First-principles data

Ir₅W (#38), +2.4% biaxial strain in the (100) plane, other dimensions held by OFR2 -> N(E) within ~0.2 eV of EF 0.849 states/eV per atom
Sr2NiAg (P63/mmc) by PBEsol -> N(E) within ~0.2 eV of EF 0.744 states/eV per atom, modulus of rigidity (Hill average) 9.66 GPa, VRH Young's modulus 25.69 GPa, C11 56.47 GPa, C12 32.38 GPa, C13 10.33 GPa
Mo₃Ni₅ (#25) by AM05 -> N(E) within ~0.2 eV of EF 1.172 states/eV per atom
RuTaW₆ (#123) by r2SCAN+rVV10 -> N(E) within ~0.2 eV of EF 0.654 states/eV per atom
C₃MoSiTi (#156) by LAK -> N(E) within ~0.2 eV of EF 0.403 states/eV per atom
HfNi₄Pt (#216), +1.12% shear strain between [001] and [110] by MS0 -> N(E) within ~0.2 eV of EF 0.819 states/eV per atom
CsCl-type FeSi by r2SCAN (remark: doubtful: the k-mesh, or the interpolation on it, may be too coarse) -> N(E) within ~0.2 eV of EF 0.284 states/eV per atom, Fermi velocity averaged over the Fermi surface 1.529 10⁵ m/s
Fe3Pt (P2/m) by LDA -> N(E) within ~0.2 eV of EF 0.868 states/eV per atom, Fermi velocity averaged over the Fermi surface 3.261 10⁵ m/s, electron spin polarization in an energy window around EF -33.41 %, largest local spin magnetic moment μ_spin 2.641 μ_B; vs observed: Fe3Pt (Cu3Au type, Pm-3m): ordered moment = 2.7 μB (for Fe, 4.2 K, atomically ordered)
Al₅Rh₂Ta (#139), at 6 GPa by WC -> N(E) within ~0.2 eV of EF 0.166 states/eV per atom
Co₂Ni₃Pt₂ (#160) by r2SCAN -> N(E) within ~0.2 eV of EF 1.003 states/eV per atom, electron spin polarization in an energy window around EF -70.58 %, largest local spin magnetic moment μ_spin 1.973 μ_B
Pt₂S₆V (#164) by TM -> N(E) within ~0.2 eV of EF 0.281 states/eV per atom, electron spin polarization in an energy window around EF 71.29 %, largest local spin magnetic moment μ_spin 1.238 μ_B
BiNiPd₆ (#123) by LDA -> N(E) within ~0.2 eV of EF 1.439 states/eV per atom, electron spin polarization in an energy window around EF -34.17 %, modulus of rigidity (Hill average) 43.20 GPa, VRH Young's modulus 120.5 GPa, C11 231.8 GPa, C12 170.7 GPa